Relaxed structures from a DFT study of the reaction O-WCl4* + BH3 → O-WHCl3* + BH2Cl (ligand swap with a co-reactant; following O-H* + WCl5 → O-WCl4* + HCl; the grafted W is bonded to one O and one OH of the surface) on α-cristobalite SiO2(101) with 4.9 single silanols per nm²

They can include metastable forms and reference structures, such as a clean host or a free molecule. Learned potentials proposed many of the starting structures, and made any amorphous part.

A slab (Cl3H16O64Si32W, net moment 1 μB), relaxed in r2SCAN+rVV10 with the first 40 atoms held:
116
Lattice="12.8567 0 0 -2.0524 12.6918 0 0 0 25" pbc="T T F"
H 7.08 2.814 6
H 3.353 5.987 6
H -0.375 9.16 6
H 8.755 12.333 6
H 1.73 0.184 6.474
H 10.859 3.357 6.474
H 7.132 6.53 6.474
H 3.405 9.703 6.474
O 5.86 1.102 7.332
O 2.133 4.275 7.332
O 11.262 7.448 7.332
O 7.535 10.621 7.332
Si 6.589 2.542 7.355
Si 2.862 5.715 7.355
Si -0.866 8.888 7.355
Si 8.264 12.061 7.355
Si 2.254 0.294 7.843
O 9.266 0.518 7.774
Si 11.383 3.467 7.843
O 5.539 3.691 7.774
Si 7.656 6.64 7.843
O 1.812 6.864 7.774
Si 3.929 9.813 7.843
O 10.942 10.037 7.774
O 0 2.816 7.898
O 9.129 5.989 7.898
O 5.402 9.162 7.898
O 1.675 12.335 7.898
Si 5.232 0.017 8.345
O 2.383 1.84 8.29
Si 1.505 3.19 8.345
O 11.512 5.013 8.29
Si 10.634 6.363 8.345
O 7.785 8.186 8.29
Si 6.907 9.536 8.345
O 4.058 11.358 8.29
O 7.806 2.577 8.414
O 4.078 5.75 8.414
O 0.351 8.923 8.414
O 9.48 12.096 8.414
Si 1.652 8.063 8.849
Si 9.105 1.717 8.859
O 10.407 2.674 8.864
Si 5.378 4.894 8.857
O 6.681 5.848 8.862
O 2.949 9.026 8.862
Si 10.782 11.238 8.855
O -0.775 12.196 8.862
O 5.213 0.657 9.832
O 1.492 3.855 9.809
O 10.633 7.007 9.824
O 6.962 10.196 9.808
O 1.481 7.457 10.335
O 8.914 1.147 10.362
O 5.19 4.348 10.368
O 10.625 10.655 10.356
Si 0.796 3.664 11.246
O 5.417 8.575 11.18
Si 6.233 9.973 11.217
Si 4.538 0.509 11.288
O 0.008 2.248 11.263
O 9.16 5.383 11.272
Si 9.945 6.801 11.265
O 1.61 11.834 11.319
O 5.221 11.203 11.479
O 3.593 1.768 11.623
O -0.212 4.887 11.557
O 8.936 8.027 11.573
Si 9.354 1.368 11.91
Si 5.637 4.607 11.908
Si 1.919 7.74 11.869
Si 11.03 10.92 11.904
O 2.014 9.338 12.103
O 10.831 0.793 12.193
O 7.093 3.984 12.195
O 5.773 6.182 12.241
O 3.392 7.175 12.189
O -1.708 12.495 12.211
O 9.437 2.937 12.27
O -0.366 10.322 12.267
O 5.713 0.441 12.4
Si 12.382 1.184 12.397
O 1.967 3.729 12.352
Si 8.649 4.337 12.412
O 11.099 6.85 12.398
Si 4.945 7.558 12.362
O 7.357 9.994 12.379
Si 1.193 10.685 12.37
Si -0.426 5.993 12.729
Si 8.69 9.14 12.728
Si 4.978 12.254 12.685
O 8.299 0.55 12.841
Si 3.285 2.889 12.764
O 0.844 6.99 12.811
O 9.946 10.153 12.827
O 4.558 3.881 12.869
O 5.248 8.306 13.782
O -0.204 1.824 13.864
O 8.909 5.005 13.873
O 1.633 11.245 13.866
H 5.054 10.45 14.04
O 4.643 11.333 14.02
O -0.77 5.271 14.144
H 6.142 8.194 14.138
O 8.327 8.416 14.14
H 0.719 1.835 14.161
O 2.831 2.22 14.164
H 9.816 4.954 14.206
H -0.253 4.507 14.417
H 8.776 7.595 14.367
H 3.466 1.715 14.704
Cl 2.292 8.774 15.308
W 2.583 11.068 15.443
Cl 4.929 0.688 15.758
H 1.285 11.091 16.494
Cl 4.171 10.721 17.024

A slab (Cl3H16O64Si32W, net moment 1 μB), relaxed in r2SCAN+rVV10 with the first 40 atoms held:
116
Lattice="12.8567 0 0 -2.0524 12.6918 0 0 0 25" pbc="T T F"
H 7.08 2.814 6
H 3.353 5.987 6
H -0.375 9.16 6
H 8.755 12.333 6
H 1.73 0.184 6.474
H 10.859 3.357 6.474
H 7.132 6.53 6.474
H 3.405 9.703 6.474
O 5.86 1.102 7.332
O 2.133 4.275 7.332
O 11.262 7.448 7.332
O 7.535 10.621 7.332
Si 6.589 2.542 7.355
Si 2.862 5.715 7.355
Si -0.866 8.888 7.355
Si 8.264 12.061 7.355
Si 2.254 0.294 7.843
O 9.266 0.518 7.774
Si 11.383 3.467 7.843
O 5.539 3.691 7.774
Si 7.656 6.64 7.843
O 1.812 6.864 7.774
Si 3.929 9.813 7.843
O 10.942 10.037 7.774
O 0 2.816 7.898
O 9.129 5.989 7.898
O 5.402 9.162 7.898
O 1.675 12.335 7.898
Si 5.232 0.017 8.345
O 2.383 1.84 8.29
Si 1.505 3.19 8.345
O 11.512 5.013 8.29
Si 10.634 6.363 8.345
O 7.785 8.186 8.29
Si 6.907 9.536 8.345
O 4.058 11.358 8.29
O 7.806 2.577 8.414
O 4.078 5.75 8.414
O 0.351 8.923 8.414
O 9.48 12.096 8.414
Si 9.105 1.719 8.849
Si 10.773 11.238 8.846
O 10.409 2.673 8.863
Si 5.381 4.893 8.85
O 6.68 5.851 8.862
Si 1.65 8.063 8.851
O 2.948 9.025 8.866
O -0.771 12.183 8.869
O 5.255 0.628 9.843
O 1.54 3.806 9.837
O 10.678 7.015 9.818
O 6.919 10.189 9.821
O 8.904 1.141 10.339
O 5.215 4.31 10.346
O 1.467 7.477 10.347
O 10.514 10.661 10.331
O 9.283 5.305 11.216
O 5.498 8.517 11.241
Si 4.643 0.422 11.318
O 0.132 2.129 11.284
Si 0.912 3.547 11.299
Si 10.034 6.737 11.266
Si 6.284 9.932 11.28
O 1.756 11.713 11.319
O -0.107 4.752 11.643
O 8.994 7.914 11.625
O 3.645 1.636 11.668
O 5.269 11.125 11.664
Si 11.041 10.817 11.846
Si 9.444 1.331 11.853
Si 5.743 4.538 11.862
Si 1.975 7.654 11.873
O -0.339 10.15 11.935
O 10.908 0.673 12.011
O 7.21 3.907 12.086
O 3.452 7.06 12.091
O 9.6 2.894 12.235
O 5.863 6.105 12.218
O 2.07 9.236 12.244
Si 1.172 10.561 12.259
O -1.633 12.363 12.275
O 5.801 0.388 12.437
Si 12.436 1.055 12.369
O 2.081 3.576 12.416
Si 8.759 4.266 12.351
O 11.204 6.762 12.384
Si 4.994 7.458 12.364
O 7.471 9.93 12.375
O 8.402 0.591 12.832
Si 3.435 2.783 12.801
O 4.702 3.785 12.84
Si -0.343 5.894 12.768
O 0.936 6.886 12.842
Si 8.761 9.045 12.763
O 10.054 10.02 12.841
Si 5.102 12.259 12.817
O -0.255 1.73 13.835
O 8.965 4.946 13.817
O 5.147 8.105 13.842
O 1.216 11.155 13.82
H 9.859 4.89 14.181
O -0.706 5.212 14.199
H 6.04 8.199 14.196
O 8.397 8.348 14.184
O 3.201 2.137 14.269
O 5.004 11.643 14.302
H -0.238 4.408 14.445
H 8.774 7.483 14.373
H 0.223 1.226 14.504
H 4.515 10.834 14.479
H 3.971 1.996 14.823
W 0.813 10.666 15.51
Cl -1.092 11.956 15.793
Cl 2.753 9.502 15.929
Cl -0.383 8.847 16.116
H 1.425 11.709 16.672

A slab (BCl4H18O64Si32W, net moment 1 μB), relaxed in r2SCAN+rVV10 with the first 40 atoms held:
120
Lattice="12.8567 0 0 -2.0524 12.6918 0 0 0 27.5" pbc="T T F"
H 7.08 2.814 6
H 3.353 5.987 6
H -0.375 9.16 6
H 8.755 12.333 6
H 1.73 0.184 6.474
H 10.859 3.357 6.474
H 7.132 6.53 6.474
H 3.405 9.703 6.474
O 5.86 1.102 7.332
O 2.133 4.275 7.332
O 11.262 7.448 7.332
O 7.535 10.621 7.332
Si 6.589 2.542 7.355
Si 2.862 5.715 7.355
Si -0.866 8.888 7.355
Si 8.264 12.061 7.355
Si 2.254 0.295 7.843
O 9.267 0.518 7.773
Si 11.383 3.467 7.843
O 5.539 3.691 7.773
Si 7.656 6.64 7.843
O 1.812 6.864 7.773
Si 3.929 9.813 7.843
O 10.941 10.037 7.773
O 0 2.816 7.898
O 9.129 5.989 7.898
O 5.402 9.162 7.898
O 1.675 12.335 7.898
Si 5.232 0.017 8.345
O 2.383 1.84 8.29
Si 1.505 3.19 8.345
O 11.512 5.013 8.29
Si 10.634 6.363 8.345
O 7.785 8.186 8.29
Si 6.907 9.536 8.345
O 4.058 11.358 8.29
O 7.806 2.577 8.414
O 4.078 5.75 8.414
O 0.351 8.923 8.414
O 9.481 12.096 8.414
Si 1.653 8.062 8.849
Si 9.102 1.718 8.865
O 10.408 2.671 8.864
Si 5.373 4.892 8.855
O 6.682 5.841 8.864
O 2.949 9.025 8.864
Si 10.784 11.24 8.86
O -0.774 12.198 8.86
O 5.216 0.678 9.819
O 1.524 3.858 9.804
O 10.627 6.97 9.843
O 6.978 10.189 9.81
O 1.481 7.455 10.337
O 8.899 1.168 10.378
O 5.122 4.345 10.352
O 10.648 10.694 10.379
O 0.037 2.191 11.192
Si 0.829 3.605 11.224
O 5.494 8.495 11.157
Si 6.277 9.91 11.225
Si 4.552 0.476 11.271
O 9.19 5.316 11.313
Si 9.962 6.737 11.297
O 1.659 11.78 11.259
O -0.198 4.812 11.547
O 5.229 11.107 11.509
O 8.979 7.971 11.637
O 3.583 1.701 11.653
Si 9.339 1.343 11.934
Si 5.622 4.547 11.882
Si 1.952 7.719 11.866
Si 11.064 10.93 11.932
O 7.074 3.882 12.041
O 2.028 9.307 12.131
O 10.836 0.788 12.165
O 3.429 7.152 12.157
O 5.789 6.11 12.264
Si 4.989 7.503 12.348
O -0.323 10.35 12.282
O -1.706 12.5 12.304
O 5.747 0.405 12.358
Si 12.379 1.193 12.373
O 9.408 2.893 12.377
O 1.974 3.669 12.35
Si 8.586 4.288 12.432
O 11.146 6.769 12.411
O 7.403 9.945 12.381
Si 1.246 10.684 12.371
Si -0.367 5.94 12.687
Si 4.977 12.19 12.678
O 8.318 0.456 12.848
Si 3.289 2.833 12.787
O 0.891 6.932 12.808
Si 8.739 9.112 12.769
O 9.994 10.128 12.836
O 4.565 3.82 12.867
O -0.23 1.981 13.785
O 5.284 8.285 13.751
O 1.742 11.303 13.814
O 8.628 4.996 13.874
H 4.936 10.343 14.002
O 4.56 11.246 13.999
H -0.405 4.114 14.075
O -0.566 5.075 14.102
H 0.655 1.888 14.174
O 2.822 2.191 14.193
H 6.153 8.144 14.155
O 8.379 8.447 14.204
H 9.383 4.906 14.486
H 8.952 7.763 14.568
H 3.475 1.73 14.75
H 11.014 6.628 15.145
Cl 2.482 8.882 15.293
B 11.424 5.53 15.435
W 2.706 11.198 15.412
Cl 5.199 0.826 15.518
H 10.566 4.67 15.516
H -0.664 5.497 16.35
Cl 0.979 11.371 16.838
Cl 4.381 10.877 16.926

A slab (BCl4H18O64Si32W, net moment 1 μB), relaxed in r2SCAN+rVV10 with the first 40 atoms held:
120
Lattice="12.8567 0 0 -2.0524 12.6918 0 0 0 27.5" pbc="T T F"
H 7.08 2.814 6
H 3.353 5.987 6
H -0.375 9.16 6
H 8.755 12.333 6
H 1.73 0.184 6.474
H 10.859 3.357 6.474
H 7.132 6.53 6.474
H 3.405 9.703 6.474
O 5.86 1.102 7.332
O 2.133 4.275 7.332
O 11.262 7.448 7.332
O 7.535 10.621 7.332
Si 6.589 2.542 7.355
Si 2.862 5.715 7.355
Si -0.866 8.888 7.355
Si 8.264 12.061 7.355
Si 2.254 0.295 7.843
O 9.267 0.518 7.773
Si 11.383 3.467 7.843
O 5.539 3.691 7.773
Si 7.656 6.64 7.843
O 1.812 6.864 7.773
Si 3.929 9.813 7.843
O 10.941 10.037 7.773
O 0 2.816 7.898
O 9.129 5.989 7.898
O 5.402 9.162 7.898
O 1.675 12.335 7.898
Si 5.232 0.017 8.345
O 2.383 1.84 8.29
Si 1.505 3.19 8.345
O 11.512 5.013 8.29
Si 10.634 6.363 8.345
O 7.785 8.186 8.29
Si 6.907 9.536 8.345
O 4.058 11.358 8.29
O 7.806 2.577 8.414
O 4.078 5.75 8.414
O 0.351 8.923 8.414
O 9.481 12.096 8.414
Si 1.653 8.064 8.847
Si 9.097 1.713 8.857
O 10.407 2.664 8.869
Si 5.38 4.895 8.853
O 6.683 5.848 8.863
O 2.95 9.028 8.861
Si 10.783 11.237 8.86
O -0.776 12.2 8.861
O 5.202 0.697 9.817
O 1.477 3.814 9.827
O 10.655 6.981 9.838
O 6.995 10.209 9.798
O 8.824 1.13 10.342
O 1.496 7.46 10.334
O 5.201 4.353 10.368
O 10.655 10.658 10.366
O 5.537 8.486 11.12
Si 6.306 9.907 11.211
Si 4.575 0.473 11.282
Si 0.837 3.638 11.293
O 9.305 5.278 11.306
Si 10.028 6.729 11.303
O 1.664 11.793 11.255
O 0.078 2.219 11.409
O 5.235 11.077 11.511
O -0.146 4.87 11.623
O 8.981 7.919 11.635
O 3.621 1.689 11.747
O 10.839 0.632 11.945
Si 9.359 1.256 11.868
Si 5.731 4.585 11.885
Si 1.991 7.731 11.853
Si 11.087 10.888 11.916
O 7.179 3.933 12.105
O 3.472 7.149 12.118
O 2.101 9.326 12.105
O -0.291 10.306 12.248
O 5.784 0.39 12.348
O 9.483 2.804 12.302
O 2.069 3.74 12.336
O 5.86 6.146 12.271
Si 5.022 7.52 12.323
Si 1.268 10.672 12.348
O -1.681 12.454 12.278
Si 12.317 1.095 12.415
Si 8.735 4.23 12.413
O 11.184 6.813 12.433
O 7.44 9.94 12.357
Si 8.757 9.08 12.748
Si 5 12.161 12.679
O 8.352 0.411 12.841
Si 3.373 2.921 12.76
Si -0.325 5.989 12.793
O 0.943 6.993 12.824
O 10.032 10.068 12.827
O 4.675 3.848 12.866
O 5.292 8.33 13.719
O 1.749 11.293 13.8
O 12.203 1.627 13.924
O 8.931 4.872 13.891
H 4.911 10.306 13.98
O 4.565 11.224 13.999
H 6.17 8.215 14.116
O -0.591 5.31 14.235
O 8.356 8.424 14.181
O 2.961 2.347 14.264
H 9.787 4.74 14.315
H 0.07 2.074 14.392
H 8.858 7.67 14.506
H 3.624 1.783 14.741
H 0.128 4.822 14.661
H 2.501 4.453 15.058
H 0.995 3.119 15.155
B 2.185 3.323 15.34
Cl 2.505 8.892 15.313
W 2.706 11.2 15.4
Cl 5.195 0.852 15.459
H 2.553 2.93 16.408
Cl 0.975 11.405 16.816
Cl 4.371 10.949 16.936

A slab (BCl4H18O64Si32W, net moment 1 μB), relaxed in r2SCAN+rVV10 with the first 40 atoms held:
120
Lattice="12.8567 0 0 -2.0524 12.6918 0 0 0 27.5" pbc="T T F"
H 7.08 2.814 6
H 3.353 5.987 6
H -0.375 9.16 6
H 8.755 12.333 6
H 1.73 0.184 6.474
H 10.859 3.357 6.474
H 7.132 6.53 6.474
H 3.405 9.703 6.474
O 5.86 1.102 7.332
O 2.133 4.275 7.332
O 11.262 7.448 7.332
O 7.535 10.621 7.332
Si 6.589 2.542 7.355
Si 2.862 5.715 7.355
Si -0.866 8.888 7.355
Si 8.264 12.061 7.355
Si 2.254 0.295 7.843
O 9.267 0.518 7.773
Si 11.383 3.467 7.843
O 5.539 3.691 7.773
Si 7.656 6.64 7.843
O 1.812 6.864 7.773
Si 3.929 9.813 7.843
O 10.941 10.037 7.773
O 0 2.816 7.898
O 9.129 5.989 7.898
O 5.402 9.162 7.898
O 1.675 12.335 7.898
Si 5.232 0.017 8.345
O 2.383 1.84 8.29
Si 1.505 3.19 8.345
O 11.512 5.013 8.29
Si 10.634 6.363 8.345
O 7.785 8.186 8.29
Si 6.907 9.536 8.345
O 4.058 11.358 8.29
O 7.806 2.577 8.414
O 4.078 5.75 8.414
O 0.351 8.923 8.414
O 9.481 12.096 8.414
Si 1.65 8.063 8.849
Si 10.775 11.239 8.847
Si 9.108 1.719 8.853
O 10.408 2.677 8.862
Si 5.379 4.892 8.856
O 6.68 5.848 8.863
O 2.949 9.025 8.866
O -0.77 12.185 8.867
O 5.237 0.629 9.844
O 1.52 3.843 9.815
O 10.664 7.011 9.82
O 6.936 10.181 9.82
O 1.46 7.47 10.341
O 10.534 10.674 10.341
O 8.937 1.143 10.351
O 5.198 4.327 10.361
O 0.153 2.121 11.243
O 9.235 5.326 11.228
O 5.48 8.511 11.22
Si 4.63 0.423 11.324
Si 0.877 3.571 11.264
Si 10.005 6.75 11.265
Si 6.268 9.927 11.261
O 1.755 11.707 11.335
O -0.178 4.741 11.618
O 8.978 7.944 11.611
O 5.253 11.132 11.602
O 3.624 1.63 11.685
Si 9.432 1.349 11.883
Si 5.698 4.54 11.891
Si 1.948 7.643 11.873
Si 11.036 10.844 11.866
O -0.345 10.186 11.996
O 10.911 0.743 12.111
O 7.167 3.92 12.118
O 3.431 7.067 12.104
O 2.046 9.22 12.248
O 9.548 2.914 12.258
O 5.822 6.107 12.264
Si 1.178 10.562 12.294
O -1.64 12.391 12.292
O 5.801 0.403 12.431
Si 12.457 1.1 12.384
O 2.06 3.642 12.358
Si 8.715 4.29 12.37
O 11.174 6.773 12.384
Si 4.97 7.473 12.362
O 7.428 9.931 12.386
O 8.388 0.567 12.829
Si 3.367 2.796 12.79
Si -0.385 5.883 12.753
O 0.914 6.847 12.821
Si 8.739 9.065 12.759
O 10.014 10.06 12.836
Si 5.083 12.236 12.784
O 4.655 3.772 12.859
O -0.185 1.79 13.84
O 8.932 4.98 13.83
O 5.151 8.181 13.819
O 1.327 11.136 13.851
H 0.714 1.782 14.2
O 2.93 2.183 14.222
H 9.828 4.924 14.189
O -0.752 5.194 14.179
H 6.041 8.151 14.196
O 8.383 8.356 14.176
O 4.905 11.515 14.216
H 4.921 10.553 14.253
H -0.334 4.354 14.398
H 8.787 7.504 14.372
H 3.522 1.653 14.777
H -0.439 12.082 15.212
Cl -0.39 9.154 15.273
W 1.022 10.953 15.626
H 10.662 11.919 16.081
Cl 4.366 0.139 16.154
B -1.116 12.387 16.261
H 1.123 0.855 16.456
Cl 2.557 9.618 16.607
Cl -0.232 11.387 17.666

A slab (BCl4H18O64Si32W, net moment 1 μB), relaxed in r2SCAN+rVV10 with the first 40 atoms held:
120
Lattice="12.8567 0 0 -2.0524 12.6918 0 0 0 27.5" pbc="T T F"
H 7.08 2.814 6
H 3.353 5.987 6
H -0.375 9.16 6
H 8.755 12.333 6
H 1.73 0.184 6.474
H 10.859 3.357 6.474
H 7.132 6.53 6.474
H 3.405 9.703 6.474
O 5.86 1.102 7.332
O 2.133 4.275 7.332
O 11.262 7.448 7.332
O 7.535 10.621 7.332
Si 6.589 2.542 7.355
Si 2.862 5.715 7.355
Si -0.866 8.888 7.355
Si 8.264 12.061 7.355
Si 2.254 0.294 7.843
O 9.266 0.518 7.774
Si 11.383 3.467 7.843
O 5.539 3.691 7.774
Si 7.656 6.64 7.843
O 1.812 6.864 7.774
Si 3.929 9.813 7.843
O 10.942 10.037 7.774
O 0 2.816 7.898
O 9.129 5.989 7.898
O 5.402 9.162 7.898
O 1.675 12.335 7.898
Si 5.232 0.017 8.345
O 2.383 1.84 8.29
Si 1.505 3.19 8.345
O 11.512 5.013 8.29
Si 10.634 6.363 8.345
O 7.785 8.186 8.29
Si 6.907 9.536 8.345
O 4.058 11.358 8.29
O 7.806 2.577 8.414
O 4.078 5.75 8.414
O 0.351 8.923 8.414
O 9.48 12.096 8.414
Si 1.652 8.064 8.849
Si 9.096 1.713 8.858
O 10.407 2.663 8.869
Si 5.381 4.896 8.853
O 6.682 5.849 8.864
O 2.95 9.026 8.862
Si 10.783 11.238 8.862
O -0.775 12.199 8.86
O 5.212 0.685 9.819
O 1.484 3.816 9.83
O 10.645 6.989 9.832
O 6.995 10.208 9.799
O 8.816 1.129 10.34
O 1.488 7.461 10.336
O 5.207 4.354 10.369
O 10.657 10.673 10.374
O 5.519 8.496 11.119
Si 6.296 9.913 11.207
Si 4.575 0.468 11.28
Si 0.826 3.619 11.289
O 9.286 5.289 11.301
Si 10.011 6.739 11.294
O 1.661 11.79 11.264
O 0.062 2.2 11.356
O 5.229 11.089 11.498
O -0.157 4.849 11.628
O 8.966 7.93 11.629
O 3.627 1.698 11.713
O 10.828 0.643 11.944
Si 9.348 1.263 11.866
Si 5.72 4.592 11.891
Si 1.973 7.725 11.86
Si 11.078 10.899 11.929
O 7.167 3.947 12.137
O 3.457 7.15 12.124
O 2.077 9.318 12.12
O 9.469 2.813 12.292
O 5.845 6.154 12.272
Si 5.007 7.528 12.322
O -0.302 10.321 12.27
O -1.695 12.463 12.308
O 5.773 0.39 12.359
Si 12.307 1.11 12.407
O 2.042 3.697 12.358
Si 8.729 4.241 12.418
O 11.178 6.826 12.41
O 7.423 9.944 12.36
Si 1.261 10.674 12.363
Si 8.743 9.085 12.746
Si 4.995 12.162 12.677
O 8.343 0.416 12.841
Si 3.367 2.901 12.756
Si -0.351 5.979 12.784
O 0.931 6.968 12.826
O 10.017 10.074 12.829
O 4.65 3.858 12.861
O 5.28 8.339 13.717
O 1.757 11.294 13.812
O 12.208 1.721 13.884
O 8.954 4.884 13.891
H 4.914 10.288 13.957
O 4.568 11.207 13.987
H 6.158 8.223 14.114
O -0.672 5.316 14.224
O 8.344 8.424 14.178
O 3.038 2.274 14.255
H 9.836 4.795 14.274
H 0.116 1.827 14.48
H 8.847 7.673 14.504
H -0.009 4.74 14.631
H 3.757 1.741 14.693
H 1.409 3.712 14.92
Cl 2.486 8.875 15.311
B 1.977 2.761 15.405
W 2.728 11.181 15.403
Cl 5.269 0.824 15.486
H 1.27 1.792 15.59
H 2.646 3.031 16.361
Cl 1.017 11.401 16.837
Cl 4.406 10.886 16.918

A slab (BCl4H18O64Si32W, net moment 1 μB), relaxed in r2SCAN+rVV10 with the first 40 atoms held:
120
Lattice="12.8567 0 0 -2.0524 12.6918 0 0 0 27.5" pbc="T T F"
H 7.08 2.814 6
H 3.353 5.987 6
H -0.375 9.16 6
H 8.755 12.333 6
H 1.73 0.184 6.474
H 10.859 3.357 6.474
H 7.132 6.53 6.474
H 3.405 9.703 6.474
O 5.86 1.102 7.332
O 2.133 4.275 7.332
O 11.262 7.448 7.332
O 7.535 10.621 7.332
Si 6.589 2.542 7.355
Si 2.862 5.715 7.355
Si -0.866 8.888 7.355
Si 8.264 12.061 7.355
Si 2.254 0.295 7.843
O 9.267 0.518 7.773
Si 11.383 3.467 7.843
O 5.539 3.691 7.773
Si 7.656 6.64 7.843
O 1.812 6.864 7.773
Si 3.929 9.813 7.843
O 10.941 10.037 7.773
O 0 2.816 7.898
O 9.129 5.989 7.898
O 5.402 9.162 7.898
O 1.675 12.335 7.898
Si 5.232 0.017 8.345
O 2.383 1.84 8.29
Si 1.505 3.19 8.345
O 11.512 5.013 8.29
Si 10.634 6.363 8.345
O 7.785 8.186 8.29
Si 6.907 9.536 8.345
O 4.058 11.358 8.29
O 7.806 2.577 8.414
O 4.078 5.75 8.414
O 0.351 8.923 8.414
O 9.481 12.096 8.414
Si 1.653 8.064 8.847
Si 9.097 1.713 8.858
O 10.407 2.664 8.869
Si 5.38 4.895 8.853
O 6.683 5.848 8.863
O 2.949 9.028 8.861
Si 10.783 11.237 8.86
O -0.776 12.2 8.86
O 5.198 0.696 9.818
O 1.481 3.818 9.825
O 10.654 6.977 9.84
O 6.995 10.209 9.799
O 8.827 1.128 10.342
O 1.495 7.459 10.333
O 5.2 4.352 10.367
O 10.654 10.66 10.366
O 5.537 8.484 11.118
Si 6.306 9.905 11.21
Si 4.574 0.47 11.284
Si 0.831 3.633 11.286
O 9.296 5.279 11.309
Si 10.027 6.727 11.306
O 1.666 11.788 11.256
O 0.072 2.212 11.384
O 5.234 11.075 11.511
O -0.154 4.863 11.617
O 8.983 7.92 11.638
O 3.618 1.683 11.755
Si 9.359 1.254 11.869
Si 5.726 4.583 11.885
Si 1.99 7.726 11.852
Si 11.087 10.89 11.916
O 10.838 0.632 11.953
O 7.173 3.928 12.108
O 3.472 7.145 12.114
O 2.097 9.32 12.108
O -0.293 10.306 12.248
O 5.784 0.389 12.349
O 9.48 2.803 12.302
O 2.056 3.727 12.337
O 5.86 6.144 12.271
Si 5.022 7.518 12.321
Si 1.267 10.668 12.35
O -1.68 12.456 12.279
Si 12.32 1.099 12.408
Si 8.729 4.228 12.416
O 11.183 6.804 12.436
O 7.438 9.938 12.358
Si 8.757 9.081 12.749
Si 4.999 12.159 12.679
O 8.351 0.408 12.841
Si 3.365 2.918 12.763
Si -0.326 5.979 12.792
O 0.943 6.983 12.82
O 10.03 10.072 12.827
O 4.665 3.85 12.863
O 5.291 8.327 13.717
O 1.746 11.287 13.803
O 12.222 1.653 13.91
O 8.926 4.866 13.894
H 4.911 10.305 13.981
O 4.563 11.222 13.999
H 6.166 8.209 14.118
O -0.584 5.295 14.232
O 8.361 8.426 14.184
O 2.956 2.354 14.271
H 9.776 4.719 14.325
H 0.097 2.09 14.374
H 8.869 7.678 14.51
H 3.615 1.782 14.747
H 0.139 4.813 14.658
H 2.46 4.47 15.012
H 1 3.093 15.226
B 2.19 3.342 15.347
Cl 2.51 8.882 15.31
W 2.702 11.19 15.403
Cl 5.18 0.844 15.467
H 2.614 3.001 16.412
Cl 0.971 11.38 16.818
Cl 4.37 10.945 16.936

A slab (BCl4H18O64Si32W, net moment 1 μB), relaxed in r2SCAN+rVV10 with the first 40 atoms held:
120
Lattice="12.8567 0 0 -2.0524 12.6918 0 0 0 27.5" pbc="T T F"
H 7.08 2.814 6
H 3.353 5.987 6
H -0.375 9.16 6
H 8.755 12.333 6
H 1.73 0.184 6.474
H 10.859 3.357 6.474
H 7.132 6.53 6.474
H 3.405 9.703 6.474
O 5.86 1.102 7.332
O 2.133 4.275 7.332
O 11.262 7.448 7.332
O 7.535 10.621 7.332
Si 6.589 2.542 7.355
Si 2.862 5.715 7.355
Si -0.866 8.888 7.355
Si 8.264 12.061 7.355
Si 2.254 0.295 7.843
O 9.267 0.518 7.773
Si 11.383 3.467 7.843
O 5.539 3.691 7.773
Si 7.656 6.64 7.843
O 1.812 6.864 7.773
Si 3.929 9.813 7.843
O 10.941 10.037 7.773
O 0 2.816 7.898
O 9.129 5.989 7.898
O 5.402 9.162 7.898
O 1.675 12.335 7.898
Si 5.232 0.017 8.345
O 2.383 1.84 8.29
Si 1.505 3.19 8.345
O 11.512 5.013 8.29
Si 10.634 6.363 8.345
O 7.785 8.186 8.29
Si 6.907 9.536 8.345
O 4.058 11.358 8.29
O 7.806 2.577 8.414
O 4.078 5.75 8.414
O 0.351 8.923 8.414
O 9.481 12.096 8.414
Si 1.653 8.062 8.849
Si 9.102 1.717 8.865
O 10.408 2.671 8.865
Si 5.373 4.892 8.854
O 6.682 5.841 8.865
O 2.95 9.025 8.864
Si 10.784 11.24 8.859
O -0.774 12.199 8.86
O 5.218 0.679 9.818
O 1.521 3.858 9.804
O 10.624 6.97 9.843
O 6.982 10.189 9.81
O 1.481 7.456 10.337
O 8.901 1.164 10.377
O 5.12 4.346 10.352
O 10.65 10.693 10.378
O 0.039 2.192 11.196
Si 0.832 3.605 11.228
O 5.503 8.489 11.155
Si 6.283 9.907 11.225
Si 4.556 0.475 11.271
O 9.203 5.315 11.329
Si 9.967 6.739 11.3
O 1.663 11.779 11.256
O 5.231 11.1 11.51
O -0.194 4.812 11.559
O 8.98 7.97 11.643
O 3.586 1.697 11.657
Si 9.344 1.337 11.932
Si 5.626 4.544 11.879
Si 1.959 7.719 11.864
Si 11.07 10.928 11.93
O 7.079 3.877 12.027
O 3.436 7.149 12.148
O 2.038 9.307 12.129
O 10.841 0.781 12.161
O 5.796 6.105 12.266
Si 4.996 7.499 12.345
O -0.317 10.347 12.279
O -1.698 12.498 12.302
O 5.752 0.401 12.356
Si 12.383 1.188 12.374
O 9.412 2.886 12.376
O 1.98 3.668 12.351
Si 8.588 4.28 12.435
O 11.158 6.783 12.406
O 7.408 9.943 12.383
Si 1.251 10.682 12.368
Si -0.361 5.948 12.689
Si 4.981 12.186 12.676
O 8.323 0.449 12.847
Si 3.294 2.832 12.788
O 0.902 6.933 12.81
Si 8.744 9.113 12.774
O 10.001 10.127 12.836
O 4.572 3.817 12.867
O 5.285 8.283 13.748
O -0.227 1.971 13.789
O 1.747 11.301 13.812
O 8.609 4.97 13.885
H 4.937 10.338 13.998
O 4.563 11.243 13.999
H -0.4 4.142 14.102
O -0.574 5.1 14.113
H 0.656 1.876 14.181
O 2.829 2.194 14.197
H 6.146 8.133 14.165
O 8.392 8.456 14.212
H 9.37 4.907 14.491
H 8.991 7.808 14.6
H 3.484 1.736 14.753
H 10.93 6.627 15.106
Cl 2.49 8.883 15.295
B 11.392 5.56 15.433
W 2.712 11.199 15.409
Cl 5.209 0.826 15.514
H 10.578 4.663 15.538
H -0.697 5.598 16.349
Cl 0.982 11.375 16.832
Cl 4.384 10.881 16.928
